Simulation summary

compound & symmetry & case & theory & remark & result \\
\hline
cyclo[C(CHCH$_{3}$)CHCH(O)CHCHCH]* + * → cyclo[C(CHCH$_{2}$)CHCH(O)CHCHCH]* + H* over Mo(111) & - & - & RPBE//rev-vdW-DF2 & - & forward activation barrier from the adsorbed reactant 0.44 eV \\
amorphous-phase InGaZnO$_{4}$ & - & In atom (neighbours O at 2.12, 2.12, 2.13, 2.14 and 2.22 Å; nearest metal Zn at 3.12 Å; 5.06 Å from the defect) at an O vacancy holding one H (charge 0; as H on metal; the missing O was bonded to 2 In, 1 Ga and 1 Zn; nearest metals In at 1.9 Å, In at 2.1 Å, Zn at 2.2 Å, Ga at 3.3 Å and Ga at 3.4 Å) & LAK on r2SCAN geometries & a learned potential made the glass; it may ionize in a larger cell; this form is never the stable one in HSE06 & site-projected s spin magnetisation (PAW sphere) 0.003 electrons; p component of the local spin magnetization in the PAW sphere 0.000 electrons; d-orbital spin population in the atom's PAW sphere 0.000 electrons \\
POCl$_{3}$ bound to hydroxylated α-Al$_{2}$O$_{3}$(0001), areal density of bridging OH 15.3/nm² & - & coverage 0.73 × 10¹⁴ cm⁻², molecular state & r2SCAN+rVV10 in VASP & not checked against measurements & E$_{ad}$ (negative values indicate attraction to the surface) -0.58 eV \\
shorted MIM structure with ruthenium-terminated RuAl(001) plates and a (001)-oriented P4mm KNbO$_{3}$ insulator & - & 17 cation layers, NbO$_{2}$-terminated, CsCl-type RuAl strained to match the film, abrupt interfaces, single domain & spin-polarized r2SCAN+rVV10 on geometries relaxed without spin & the same calculation in HSE06 missed its lab check; the electrode is strained by up to 5.8%; sensitive to the k-mesh; carriers spilled into the film in r2SCAN+rVV10, so barriers and fields reflect a pinned band edge, not the interface & electron barrier Φ$_{e}$ at the interface with negative bound polarization charge 0.48 eV; n-type SBH (polarization into the interface) -0.40 eV; hole Schottky barrier height with polarization pointing away from the interface 1.50 eV; hole Schottky barrier height with polarization pointing toward the interface 2.37 eV \\
reaction Al(C2H5)* → Al* + C2H5* on Al-terminated γ-TiAl(110) & - & - & harmonic transition-state theory on r2SCAN+rVV10//rev-vdW-DF2 & the same calculation in rev-vdW-DF2 missed its lab check on barriers; the slab's lower magnetic state isn't used & log10 k$_{fwd}$ (s⁻¹) at 200 °C -1.5; log10 k$_{fwd}$ (s⁻¹) at 300 °C 0.9; log10 k$_{fwd}$ (s⁻¹) at 400 °C 2.6; common logarithm of the rate constant of the back reaction in s⁻¹ per site, at 300 °C and unit coverages 11.4 \\
amorphous In-Ga-Zn oxide (In:Ga:Zn = 5:1:3) & - & O atom (bonded to 2 In and 2 Zn; to 3 In and 2 Zn without the defect; 3.24 Å from the defect) at an O vacancy (charge +2; the missing O was bonded to 1 In, 1 Ga and 2 Zn; nearest metals Zn at 2.0 Å, Zn at 2.3 Å, In at 2.6 Å, Ga at 2.9 Å and Ga at 3.2 Å) & HSE06 on r2SCAN geometries & such values missed their lab check; a learned potential made the glass; includes a lasting rearrangement of the glass & ¹⁷O QCC (C_Q) 1.94 MHz \\
polar Pca2₁ phase of Hf$_{0.5}$Zr$_{0.5}$O$_{2}$ with 6.25 cat.% La and compensating vacancies on 1.56% of O sites & - & (111) film with ε$_{xx}$ = ε$_{yy}$ = -1% in the film plane, one Hf$_{15}$Zr$_{15}$La$_{2}$O$_{63}$ SQS supercell, all polar units switched together via the tetragonal phase & HSE06 on r2SCAN+rVV10 geometries & the tetragonal structure is distorted & theoretical band gap (at the transition state) 5.11 eV \\
gaseous SiH(OH)2⁺ & - & singlet, cation of: hydridodihydroxosilicon & ωB97X-D3(BJ) & - & Hirshfeld charge on Si 0.89 e; Hirshfeld charge on the terminal H atom bonded to the central Si 0.05 e; Hirshfeld charge per hydroxo ligand 0.03 e \\
gas-phase ligand exchange TiCpCl3 + Si2H6 → TiHCpCl2 + SiH3SiH2Cl & - & - & ωB97X-D3(BJ) & - & r_Ti–H (new bond in product 1) 1.65 Å; Ti–H Mayer bond order in the first product (new bond) 0.93; Hirshfeld partial charge on the Ti atom of the first product 0.33 e; Si-Cl distance (new bond, second product) 2.06 Å; Mayer's bond order for the new silicon-chlorine bond in the second-listed product 1.11; Hirshfeld charge q(Si) at the reaction site of product 2 0.25 e \\
hydroxylated (101) face of α-cristobalite (SiO$_{2}$) bearing 4.9 Q³ silanols per nm² & - & etch step (*O)3SiCl + HF(g) → (*O)3SiF + HCl(g) (HF replacing Cl), lateral cell size: 1.63 nm² & transition-state theory on HSE06-D3(BJ)//r2SCAN+rVV10 with a CCSD(T) cluster correction & r2SCAN+rVV10 missed its lab check on barriers; a higher saddle may lie on the way & log10 of the rate of passage through the TS in s⁻¹ per free site from the gas-phase reactant at 1 Torr and 250 °C -10.8; log10 of the rate of passage through the TS in s⁻¹ per free site from the gas-phase reactant at 1 Torr and 600 °C -5.4; log10 k (k in s⁻¹, reaction from the adsorbed state, 25 °C) -21.3; log10 k (k in s⁻¹, reaction from the adsorbed state, 250 °C) -6.6; log10 k (k in s⁻¹, reaction from the adsorbed state, 600 °C) 1.2 \\
amorphous HfO2 on amorphous Al2O3 & - & O atom (bonded to 3 Hf at 2.06 to 2.22 Å; 3.3 Å from the defect's centre; 2.6 Å into the amorphous HfO2 from the interface) at an O vacancy (charge +2; 0.3 Å into the amorphous Al2O3 from the interface) in a stack & r2SCAN ΔSCF on HSE06 geometries & atoms' shifts narrowly missed their lab check; one small model of the interface; includes a wider rearrangement of the stack; atoms move off their sites; the defect has rebonded away from its first site; not converged with the cell's size & oxygen 1s binding energy minus its average over the interior of the amorphous HfO$_{2}$ lacking the defect 0.82 eV \\
Sc–Sc pair (neutral atoms, isolated) & - & lowest-energy state found, with respect to the isolated atoms & scalar-relativistic MP2 & not checked against measurements; far from CCSD(T), as second order isn't enough & potential energy of interaction with the atoms 1.4 Å apart 14.01 eV \\
substitutional Cr–S vacancy complex, with Cr at the W site, in freestanding monolayer 2H-WS$_{2}$ & - & - & HSE06 & the spin is unsure; such sites, shapes and spins missed their lab check & total magnetic moment (spin only) in charge state 0 2 Bohr magnetons \\
Cu & Fm$\bar{3}$m & Ti-H pair (Ti on Cu's site and interstitial H), 108-site supercell, pair separation 4.05 Å, 1 common host neighbor, H coordinated by 6 Cu & RPBE on rescaled r2SCAN geometries & not checked against measurements & binding energy of the complex (positive if association is favoured) 0.034 eV \\
the gas-phase ligand exchange SiCl4 + SiH2I2 → SiCl3I + SiH2ClI & - & - & ωB97X-D3(BJ) & - & S(TS) − S(separated reactants) at 298 K and 1 bar on the singlet spin surface -166.9 J/(mol K); zero-point energy correction to the activation enthalpy from separated reactants (singlet pathway) 0.9 kJ mol⁻¹ \\
InF + O channel of gas-phase InOF dissociation & - & - & r2SCAN-D4//ωB97X-D3(BJ) & not checked against measurements & bond dissociation energy (BDE) at 0 K 2.20 eV \\